{"formula": "LaRh4In6", "sg": "I-42m", "xc": "r²SCAN", "cell volume per atom [Å3/atom]": 21.7}
{"formula": "PbSe2", "sg": "I4/mcm", "case": "P substituting for Se, 1 in 16", "xc": "PBEsol+SOC", "remark": "doubtful: it includes the strain energy of another functional's geometry", "substitution energy [eV]": 0.80}
{"formula": "Hf2GaAl3", "sg": "R-3m", "case": "Zr_Hf center, substituted fraction x = 1/8", "xc": "PET-OMat-S (machine-learned potential)", "substitution energy [eV]": -0.32}
{"formula": "V2WMoS8", "sg": "P-6m2", "case": "neutral Mo_V center, 36-site supercell, all Δμ = 0 relative to the elemental phases", "xc": "PBEsol", "remark": "doubtful: it includes the strain energy of another functional's geometry", "energy of formation [eV]": 0.25}
{"formula": "In5P3As2", "sg": "R-3m", "xc": "PBEsol", "density of states N(E) averaged over approximately EF ± 0.2 eV [states/eV per atom]": 0.476, "G_VRH [GPa]": 33.68, "Young's modulus (Voigt–Reuss–Hill average) [GPa]": 88.41, "elastic tensor component C11 [GPa]": 122.9, "elastic tensor component C12 [GPa]": 51.83, "elastic tensor component C13 [GPa]": 62.93}
{"formula": "Mg4ZrNb3N8", "sg": "R-3m", "xc": "r2SCAN+SOC", "density of states N(E) averaged over approximately EF ± 0.4 eV [states/eV per atom]": 0.272}
{"formula": "Mg4NiCu", "sg": "P4/mcc", "xc": "r²SCAN", "length of lattice vector a [Å]": 6.303, "unit-cell edge length c [Å]": 5.238}
{"formula": "NpOSe", "sg": "P4/nmm", "xc": "SevenNet-0 (machine-learned potential)", "formation energy from the elements [eV atom⁻¹]": -2.20}
{"formula": "HfTi3In2Al2", "sg": "I4mm", "xc": "r²SCAN", "bulk modulus K [GPa]": 112}
{"formula": "MnFe2CoPt2", "sg": "P4mm", "xc": "PBEsol", "remark": "doubtful", "calculated electronic band gap [eV]": 0.00}
{"formula": "W7Ni6", "sg": "R-3m", "case": "(10-11) surface, film 12.2 angstroms in thickness", "xc": "r2SCAN+rVV10", "WF [eV]": 4.71}
{"formula": "fcc Zr", "case": "neutral B_i center, 27-atom host supercell", "xc": "r²SCAN", "density of states N(E) averaged over approximately EF ± 0.4 eV [states/eV per atom]": 1.289}